First-principles data

With optPBE-vdW, we obtain for Si substituting for As in CuAsSe (Pnma) (1 in 8) a substitution energy E_sub of -0.11 eV.
With r2SCAN+rVV10, we obtain for a Zn_{Mn} center (site 2 of 2) in chromium manganese sulfide CrMn₃S₆ (#148) (1 in 9) (remark: doubtful: it includes the strain energy of another functional's geometry) a substitution energy E_sub of 1.08 eV.
Calculations on a Sb_{Pt} center (site 1 of 2) in titanium tin platinum selenide TiSn₂Pt₂Se₁₀ (#156) (1 in 6) with DFT (r2SCAN) (remark: doubtful: it includes the strain energy of another functional's geometry) yield a substitution energy E_sub of 0.92 eV.
Calculations on an Al_{Si} center in molybdenum iridium silicide MoIrSi (#62) (1 in 8) with OFR2 (remark: doubtful: it includes the strain energy of another functional's geometry) yield a substitution energy E_sub of 0.76 eV.